Calculated properties

Q: What does r²SCAN+SOC give for the point defect Ga_In (site 2 of 4) in In7P5As2 (I-4m2) (sublattice concentration 1/14) (remark: doubtful: it includes the strain energy of another functional's geometry)?
A: The energy of substitution is -0.10 eV.

Task: estimate the r²SCAN result for the point defect S_I in a sheet of strontium hydride iodide (sublattice concentration 1/8) (remark: doubtful: two programs disagree under PBEsol).
Answer: maximum site-projected spin moment 0.674 Bohr magnetons

Q: What does r²SCAN give for the point defect Va_Nb (q = 0) in Nb2Rh3Zn (P4/mmm) (supercell of 24 atoms)?
A: The electronic density of states near the Fermi level (within about 0.4 eV) is 0.629 states/eV per atom.

Task: estimate the PBEsol+U result for the (10-10) face of 2H-copper aluminum oxide (P63/mmc) (d_slab = 4.9 Å).
Answer: electron affinity (EA) 3.38 eV

Q: What does GGA-PBEsol give for In3P2As (P63mc)?
A: The mean atomic volume is 26.3 Å³ per atom.

Q: What does r²SCAN+D3(BJ)-ATM give for the (100) surface of PdGaAl (I4mm) (6.7 Å film)?
A: The γ_surf is 1.36 J m-2.

Task: estimate the PET-OMAD-S (machine-learned potential) result for Ge5Si3C2 (Imm2).
Answer: formation enthalpy 0.34 eV atom⁻¹

Q: What does rev-vdW-DF2 give for the (10-10) face of BaAu5 (P6/mmm) (d_slab = 8.0 Å) (remark: doubtful: it includes the strain energy of another functional's geometry)?
A: The γ_surf is 1.13 J m-2.